Simulation summary

Within r²SCAN, the (210) surface of Y2InSi2 in P4/mbm is found to have a surface formation energy of 0.98 J/m².